Calculated properties

Formula & Space group & System & Functional & Remark & Result \\
\hline
cubic MoBaO₃ & - & +3.6% equibiaxial strain in (001) & DFT (r2SCAN) & - & density of states within about 0.2 eV of the Fermi level 0.433 states/eV per atom; energy relative to the unstrained cell 33.47 meV/atom; mean in-plane stress, positive in tension 10.99 GPa \\
MnCo & Pmma & -0.5% biaxial strain in the (001) plane & mBEEF & - & density of states within about 0.2 eV of the Fermi level 0.738 states/eV per atom; mean Fermi velocity 3.429 10⁵ m/s; energy relative to the unstrained cell 1.062 meV/atom; mean in-plane stress, positive in tension -3.276 GPa \\
Lu2RhNi3 & R-3m & - & hybrid DFT (HSE06) & - & density of states within about 0.2 eV of the Fermi level 0.537 states/eV per atom \\
MgHf3C & Pm-3m & on the lattice of MgTi3C & DFT (r2SCAN) & - & density of states within about 0.2 eV of the Fermi level 0.354 states/eV per atom; Drude plasma energy (mean over directions) 4.528 eV; resistivity times mean free path, ρλ (mean over directions) 14.46 10⁻¹⁶ Ω m² \\
tetragonal RhScMg & No. 107 & - & DFT (r2SCAN) & doubtful & density of states within about 0.2 eV of the Fermi level 0.254 states/eV per atom; mean Fermi velocity 2.697 10⁵ m/s; Drude plasma energy (along c) 1.997 eV; resistivity times mean free path, ρλ (along c) 47.63 10⁻¹⁶ Ω m² \\
orthorhombic CuIrZr₄ & No. 65 & - & DFT (r2SCAN) & - & density of states within about 0.2 eV of the Fermi level 0.498 states/eV per atom \\
hexagonal GaNb₄SiN₂ & No. 187 & - & MS2 & - & density of states within about 0.2 eV of the Fermi level 0.434 states/eV per atom \\
Ti2TaAl5 & Pmmm & - & HSE12s & - & density of states within about 0.2 eV of the Fermi level 0.277 states/eV per atom \\
cubic SnCoMnTi & No. 216 & -1.5% equibiaxial strain in (001) & r2SCAN-L & - & density of states within about 0.2 eV of the Fermi level 0.164 states/eV per atom; mean Fermi velocity 1.413 10⁵ m/s; energy relative to the unstrained cell 7.293 meV/atom; mean in-plane stress, positive in tension -5.469 GPa \\
rhombohedral Pb₃SiGe₄ & No. 160 & using the Sn₃SiGe₄ cell parameters & optB88-vdW & - & density of states within about 0.2 eV of the Fermi level 0.243 states/eV per atom \\
monoclinic TiTaGe₂Si₂ & No. 5 & - & DFT-PBEsol & - & density of states within about 0.2 eV of the Fermi level 0.295 states/eV per atom; shear modulus (Hill average) 114.5 GPa; Young's modulus (Hill average) 276.9 GPa; Drude plasma energy (mean over directions) 4.306 eV; resistivity times mean free path, ρλ (mean over directions) 19.28 10⁻¹⁶ Ω m²; Poisson's ratio (Hill average) 0.209 \\
tetragonal AuNiZn₄ & No. 123 & - & hybrid DFT (HSE06) & - & density of states within about 0.2 eV of the Fermi level 0.236 states/eV per atom \\
ScPt2Sn & I4/mmm & - & DFT (r2SCAN) & - & density of states within about 0.2 eV of the Fermi level 0.475 states/eV per atom; mean Fermi velocity 6.644 10⁵ m/s; Drude plasma energy (mean over directions) 5.822 eV; Drude plasma energy (in the basal plane) 5.652 eV; Drude plasma energy (along c) 6.147 eV; resistivity times mean free path, ρλ (mean over directions) 10.43 10⁻¹⁶ Ω m² \\
tetragonal Mn₃Nb₂Hf & No. 123 & - & DFT-PBEsol & - & density of states within about 0.2 eV of the Fermi level 0.727 states/eV per atom; spin polarisation near the Fermi level -13.60 %; shear modulus (Hill average) 85.46 GPa; Young's modulus (Hill average) 226.2 GPa; elastic constant C11 405.8 GPa; elastic constant C12 119.8 GPa \\
W2GaC & R3m & on the lattice of V2GaC & LAK & - & density of states within about 0.2 eV of the Fermi level 0.466 states/eV per atom; mean Fermi velocity 4.526 10⁵ m/s \\
tetragonal InAu₃ & No. 139 & - & DFT (r2SCAN) & - & density of states within about 0.2 eV of the Fermi level 0.295 states/eV per atom; mean Fermi velocity 12.13 10⁵ m/s; Drude plasma energy (mean over directions) 8.261 eV; Drude plasma energy (in the basal plane) 8.524 eV; Drude plasma energy (along c) 7.707 eV; resistivity times mean free path, ρλ (mean over directions) 9.623 10⁻¹⁶ Ω m² \\